Simulation summary

With r2SCAN, we obtain for the Mo(110)/TiN(001)/Mo(110) stack (bcc Mo, 6 atomic planes of rocksalt TiN) (written from the bottom layer up, lattice-matched with 7:5:7 surface cells, strains up to 2.6%, close-packed rows misoriented by 9° at the lower interface and 9° at the upper) (remark: an idealized interface) a TiN/upper Mo interfacial interlayer spacing of 2.13 Å, a d_min(N-Mo) between the TiN and the top Mo of 2.12 Å and a d_min(Ti-Mo) between the TiN and the top Mo of 2.55 Å.

Calculations on the reaction GaCl3(g) + H* → GaCl2* + HCl(g) (exchange with a surface group; the two bonds swap partners) at a surface Si atom on hydrogen-covered silicon (111) surface (surface cell area 1.15 nm²) with ωB97M-V//r2SCAN+rVV10 with a CCSD(T) cluster correction (remark: not checked against measurements) yield a transition-state energy relative to the adsorbed state of 1.55 eV, an apparent activation energy (TS relative to the separated reactants) of 1.01 eV, a reverse barrier from the adsorbed products of 1.08 eV and a ΔE‡_overall, largest rise from any state to a subsequent one, desorption step included of 1.55 eV.

With RPBE on r2SCAN geometries, we obtain for Ti_Cu at the (111) intrinsic stacking fault in copper (space group Fm-3m) (remark: not checked against measurements) a ΔE_seg (site adjacent to the fault plane, nearest position, negative = segregation favored) of 0.005 eV and an E_seg at the most stable site near the fault, negative for binding of -0.011 eV.

Calculations on the protolytic elimination of HBr from NbBr5 + HCOOH to form Nb(HCOO)Br4 in the gas phase with r2SCAN-D4//ωB97X-D3(BJ) (remark: the same calculation in ωB97M-V missed its lab check on transition metals' reaction enthalpies) yield a 298 K reaction enthalpy of -13.7 kJ/mol.

With r2SCAN+rVV10, we obtain for wurtzite-type AlN with gallium substituted on 12.5% and gadolinium on 12.5% of the cation sites (zero stress, one Al36Ga6Gd6N48 special quasirandom structure (SQS), single-domain) (remark: not checked against measurements) an elastic constant C11 of 322 GPa, an elastic constant C12 of 135 GPa, an elastic constant C13 of 116 GPa, an elastic constant C33 of 313 GPa and an elastic constant C44 of 92 GPa.

Calculations on a C atom (bonded to 3 H and Si; one of 2 alike) of intact adsorbed SiMe2(NMe2)2 on Ru(0001) slab with an ordered (2×2) overlayer of O adatoms in threefold hcp positions (¼ monolayer) (coverage = 0.99/nm2) with r2SCAN ΔSCF on r2SCAN+rVV10 geometries (remark: not checked against measurements) yield an initial-state part of the C 1s shift (relative to C bonded to 3 H and Si in gaseous SiMe2(NMe2)2, after adding the adsorbate-free surface's work function) of 1.50 eV.

With RPBE//r2SCAN+rVV10, we obtain for the reaction HCl(g) → Cl(surface) + 1/2 H2(g) on Ir(111), with a quarter layer of O in fcc hollows (2×2), after adsorbing 3.9 Cl per nm² (surface unit cell of 1.02 nm²) (remark: r2SCAN+rVV10 missed its lab check) a ΔEr averaged over coverage from 0 to this value of -0.13 eV.

Calculations on a freestanding (001)-oriented HfO2 thin film 6 cation layers thick, cut from the ferroelectric orthorhombic Pca2_1 phase (polar axis along c, 1×2 supercell (52 Å²) with 2 OH⁻ adsorbed on the positive surface and 2 H⁺ on the negative surface, 1 Be substituting for Hf and 1 oxygen vacancy, dopants in the outermost cation layer of the negative polar surface) with PBEsol on r2SCAN+rVV10 geometries (remark: not checked against measurements; includes a lasting rearrangement of the host) yield a solution energy (taking up wurtzite BeO and giving off monoclinic HfO2) of 0.009 eV per Be.

With transition-state theory on optB88-vdW//r2SCAN+rVV10, we obtain for the reaction Ru(tmm)(CO)3 → Ru(tmm)(CO)2* + CO (Ru(tmm)(CO)3 = tricarbonyl(trimethylenemethane)ruthenium) at a full inhibitor layer of trimethoxy(propyl)silane (bound by Si(nPr)(OMe)3 + H* → SiC5H13O2* + CH4O; 2.5 per nm²) on amorphous HfO2 with 6.7 OH per nm² (1.19 nm² cell, gas at 10 Pa) (remark: not checked against measurements; from a constrained structure, not a true saddle; one patch of a glass that a learned potential made; with estimated vibrations) a common logarithm of the forward reaction rate coefficient (per second, from the adsorbed state) at 250 °C of -35.4.

With PBE0-D3(BJ)//ωB97X-D3(BJ), we obtain for the unimolecular decomposition of InFCl(g) to InF(g) and Cl(g) (remark: not checked against measurements) a bond dissociation energy (BDE) at 0 K of 1.80 eV.

Calculations on the reaction O-[C3H7Cl2Si]* + MoO2Cl2 → O-MoOCl2(O[C3H7Cl2Si])* at a full inhibitor layer of trichloro(propyl)silane (bound by Si(nPr)Cl3 + H* → SiC3H7Cl2* + HCl; 2.7 per nm²), less one molecule per cell, on amorphous Al2O3 with 7.2 OH/nm² (1.11 nm² surface unit cell) with r2SCAN+rVV10 (remark: not checked against measurements; from a constrained structure, not a true saddle; one patch of a glass that a learned potential made; the slab has a lower form) yield an apparent barrier (transition state vs. separated reactants) of -0.12 eV and a ΔE‡ (from the adsorbed state) of 1.01 eV.

With ωB97M-V without VV10//ωB97X-D3(BJ), we obtain for gaseous ZnEt(OSiH3) (name: ethyl(siloxo)zinc) (remark: not checked against measurements) an average static electronic dipole polarizability of 11.9 Å³.

With ωB97M-V/SMD//B3LYP-D4, we obtain for the aqueous cleavage of the Si-H bond of Si(OSiH3)2(SiH3)-H (a cluster model of silicon's native oxide) by F⁻ (plus 3 explicit H2O, etchant conc. 1 M, proceeding associatively) (remark: this method missed its lab check) a Gibbs free energy barrier at 25 °C (largest rise from the reactants or any preceding minimum) of 71.4 kJ/mol, a log10 of the Eyring rate constant per bond (s⁻¹) at 25 °C and 1 M etchant of 0.3 and a log10 k_Eyring (second order, per bond, k in L mol⁻¹ s⁻¹, dilute limit, 25 °C) of 0.3.

Calculations on defect complex of an oxygen vacancy and an added nitrogen atom near the a-Al2O3/a-In3GaZn2O8 heterointerface (in the amorphous In3GaZn2O8, 0.6 Å away from interface 2) with HISS (remark: one site in one model; shallow levels aren't counted; includes a wider rearrangement of the stack) yield a q(EF = E_VBM), a-In3GaZn2O8 of 3 e and a most stable charge state when EF lies at the CBM of a-In3GaZn2O8 of -1 e.

With LDA, we obtain for an antiparallel bilayer of MoS2 sliding from AbA BaB to AbA CbC stacking (sites lettered from the bottom, anions in capitals) (remark: not checked against measurements; the LDA lacks long-range dispersion) an interlayer binding energy per unit area in the AbA BaB configuration of 13.08 meV Å⁻².

Calculations on Zn/O co-substituted wurtzite Al0.75Sc0.25N (4.17% of cation sites Zn, 4.17% of anion sites O) (stress-free, Al34Sc12Zn2N46O2 SQS supercell, one configuration) with r2SCAN+rVV10 yield a mean Born effective charge of N, ⊥ c of -2.69 e, an average Born effective charge of N along the c axis of -2.84 e, a mean Born effective charge of O, ⊥ c of -2.40 e and an average Born effective charge of O along the c axis of -2.56 e.

With a collision-limit estimate on ωB97M(2)//PBE0-D3(BJ) with Lindemann falloff, we obtain for the gas-phase reaction Co(iPr-dad)2 → Co(iPr-dad) + iPr-dad (iPr-dad: 1,4-diisopropyl-1,4-diazabutadiene) (remark: not checked against measurements; a ground state's spin is unsure) a common logarithm of an upper bound to k in s⁻¹ at 300 °C, N2 bath gas at 100 Pa of -5.1.

With ωB97M-V//ωB97X-D3(BJ), we obtain for TiF⁻ formation through loss of neutral NH2 in DEA to gaseous TiF(NH2) (remark: not checked against measurements) a thermodynamic energy threshold E_thr at 0 K of 3.03 eV.

Calculations on the aqueous cleavage of the Ge-O bond of Ge(OH)3-OGe(OH)3 (a cluster model of GeO2) by acid hydrolysis with H3O⁺ (3 further explicit waters, etchant at 1 mol/L, associative path) with r2SCAN-D4/SMD//B3LYP-D4 (remark: this method missed its lab check; probably too high, as the hydronium must stay beside the bond) yield a relative Gibbs energy of the post-reaction complex (25 °C, separated reactants as zero) of 25.7 kJ/mol.

With LDA, we obtain for vacancy-compensated Ga-doped Hf0.5Zr0.5O2 in the antipolar Pbca structure, 18.8% Ga on cation sites, 4.69% V_O on O sites (stress-free, Hf13Zr13Ga6O61 SQS supercell, one configuration) (remark: not checked against measurements) a computed VBM–CBM gap (counting any defect levels) of 3.56 eV.

With r2SCAN-D4//ωB97X-D3(BJ), we obtain for the gas-phase dissociative electron attachment e⁻ + RhHF2 → RhHF + F⁻ (remark: not checked against measurements) a thermodynamic energy threshold E_thr at 0 K of 1.02 eV.

Calculations on AlHBr2* → AlBr2* + H* on W(110) with RPBE//rev-vdW-DF2 (remark: this method puts whole depositions too far uphill; a bond is so stretched that an adsorbate may be little more than its pieces) yield a ΔE of reaction with adsorbates at infinite separation of -0.47 eV.

Calculations on SiBr2I2* → SiBr2I* + I* on the Si-terminated C54-TiSi2(111) surface with harmonic transition-state theory on RPBE//rev-vdW-DF2 yield a log₁₀(k_−1/s⁻¹), reverse step, per site with θ = 1 for each reacting adsorbate, T = 300 °C of 1.4 and a log10 of the fraction of gas-phase collisions with the surface that lead to reaction at 300 °C of -10.9.

With HSE06, we obtain for Cu at the Ti position in anatase titanium(IV) oxide (charge +2, spin 5/2, about Cs symmetry, nucleus: O with 1 Cu at 1.96 Å and 2 Ti at 2.10 to 2.32 Å, 1.96 Å from the atom with the most spin) (remark: a lower, rearranged state exists) a smallest-magnitude principal value of the ¹⁷O hyperfine tensor of -2.85 MHz, a ¹⁷O principal hyperfine coupling constant (middle by magnitude) of 11.1 MHz, a ¹⁷O A-tensor eigenvalue of largest magnitude of -69.2 MHz and a core-polarisation term of the isotropic ¹⁷O HFCC of 26.8 MHz.

Calculations on gaseous HCNH (name: iminomethyl radical) with PBE0-D3(BJ)//ωB97X-D3(BJ) (remark: this method's mean absolute error is over its lab check's limit) yield an adiabatic EA of 0.24 eV.

With harmonic transition-state theory on optB88-vdW//rev-vdW-DF2, we obtain for the reaction MoCpN* → MoN* + (Cp)* on Mo(111) (remark: the same calculation in rev-vdW-DF2 missed its lab check on barriers; DFT didn't follow the whole path) a log10(kf/s⁻¹) at 200 °C of 3.3, a log10(kf/s⁻¹) at 300 °C of 5.0, a log10(kf/s⁻¹) at 400 °C of 6.2 and a log₁₀(k_−1/s⁻¹), reverse step, per site with θ = 1 for each reacting adsorbate, T = 300 °C of 8.3.

With r2SCAN+rVV10, we obtain for the reaction Ta(NMe2)5 → Ta(NMe2)4* + NMe2* (with further changes of bonds; Ta(NMe2)5 = pentakis(dimethylamido)tantalum) on Cu2O(100) with 5.6 bridging OH/nm² (model of native copper oxide) (1.43 nm² surface unit cell) (remark: the saddle may be that of another motion) a Ta–O separation at the saddle point for the bond that forms of 2.05 Å, a N–Cu separation at the saddle point for the bond that forms of 1.87 Å, a dTS(Ta–N) of the bond cleaved in the reaction of 3.30 Å and a lower limit of the transition-state imaginary frequency of 28 1/cm.

With r2SCAN+rVV10, we obtain for one In atom on free-standing monolayer 1H-MoSe2 with O in place of one Se of the upper face (at the transition state for passing through) a deformation energy, E_def, of the 2D sheet of 6.08 eV.

With LAK on r2SCAN geometries, we obtain for an In atom (bonded to 5 O at 2.02 to 2.22 Å) in amorphous InGaO_x (In/Ga = 3/1) (defect-free, melt-quenched sample 2) (remark: such values missed their lab check, which had only other elements; a learned potential made the glass; the sign means little, as η is near 1) a ¹¹⁵In NMR quadrupolar coupling parameter C_Q of -279 MHz.

With PBE0-D3(BJ)//ωB97X-D3(BJ), we obtain for the gas-phase dissociative electron attachment e⁻ + nBuNH2 → CH3CH2CH2CHNH2 + H⁻ (parent molecule: butylamine) (remark: not checked against measurements) a thermodynamic energy threshold E_thr at 0 K of 3.13 eV.

With harmonic transition-state theory on rev-vdW-DF2, we obtain for the reaction H2* → 2 H* on Mo/N-terminated β-Mo2N(001) (remark: this method missed its lab check on barriers) a log10(kf/s⁻¹) at 200 °C of 12.2, a log10(kf/s⁻¹) at 300 °C of 12.4, a log10(kf/s⁻¹) at 400 °C of 12.6, a log₁₀(k_−1/s⁻¹), reverse step, per site with θ = 1 for each reacting adsorbate, T = 300 °C of 7.8 and a log10 of the fraction of gas-phase collisions with the surface that lead to reaction at 300 °C of 0.0.

Calculations on N on O's site in amorphous In-Ga-Zn oxide (In:Ga:Zn = 10:1:1) (at an O site originally bonded to In at 2.07 Å, In at 2.10 Å, In at 2.16 Å, Fermi level at the conduction band minimum, against ½N2 and ½O2) with HISS (remark: a learned potential made the glass; not checked against measurements, and a related check on crystals missed; a single hole may be bound too weakly; one site in one model) yield a formation energy of the defect in the 0 charge state of 4.52 eV.